First-principles data

At the r²SCAN level, chalcopyrite InCuS2 (#122) (under biaxial strain of +1.5% in the (001) plane) shows a lowest ω_opt(Γ) (< 0 if imaginary) of 71.75 cm^-1, an average κ_L at room temperature of 8.212 W m-1 K-1, an in-plane (⊥ c) lattice thermal conductivity at room temperature of 8.195 W m-1 K-1, a phonon thermal conductivity along the c-axis at room temperature of 8.248 W m-1 K-1 and an average κ_L at room temperature (isotopically pure) of 8.243 W m-1 K-1. In the lab, unstrained InCuS2 (chalcopyrite, I-42d) shows a thermal conductivity of 0.037 W/(cm K). At the PET-OMat-S (machine-learned potential) level, ordered HgS0.4Te0.6 (#160) shows a second-order elastic constant C44 of 11.09 GPa, a ν_H of 0.347, a longitudinal sound speed in the polycrystalline material of 2.722 km/s, a transverse sound velocity v_t of the polycrystalline aggregate of 1.319 km/s and an elastic Debye temperature θ_D of 137.8 K. According to r2SCAN+D3(BJ), Ga3In3SSe5 (#8) (under biaxial strain of +1% in the (001) plane) has a lattice parameter a of 16.95 Å, a unit-cell parameter b of 3.885 Å, a unit-cell edge length c of 12.05 Å, a mass density of 5.007 g/cm³, a mean nearest-neighbour distance of 2.491 Å and a shortest center-to-vertex distance in the S coordination polyhedron of 2.358 Å. At the GGA-PBEsol level, Al3Mo4 (#139) shows a N(E) within ~0.2 eV of E_F of 0.639 states/eV per atom, a Hill-averaged shear modulus G_H of 96.84 GPa, a Young's modulus (Voigt–Reuss–Hill average) of 248.4 GPa, a second-order elastic constant C11 of 304.9 GPa, a second-order elastic constant C12 of 124.3 GPa and a second-order elastic constant C13 of 147.5 GPa. At the PBEsol+D3(BJ) level, SnZn2O4 (#65) (remark: doubtful: it includes the strain energy of another functional's geometry) shows an E_form of -1.6 eV/atom. At the r²SCAN level, ZrMgN2 (#166) shows a V/N of 11 Å³ per atom. At the HSE level, alpha-Ti (under biaxial strain of +0.5% in the (10-10) plane) shows a N(E) within ~0.2 eV of E_F of 0.554 states/eV per atom and an average v_F of 4.276 10⁵ m/s. At the MS-B86bl level, SnCSi6 (#25) shows a V/N of 19 Å³ per atom. At the HSE12s+SOC level, InYLiCa (#216) shows a V/N of 27 Å³ per atom. At the r2SCAN-L level, ordered Cd0.5Hg0.5S (#122) shows a V/N of 26 Å³ per atom. At the r²SCAN level, AgSrI2Br (#5) shows a conduction-band effective mass of 0.29 m0. At the HSE level, Al3VNb2 (#12) (remark: doubtful: the cell and its end members may not have kept one structure) shows a mixing energy relative to VAl and NbAl in the Cmmm structure of 2.548 meV atom⁻¹.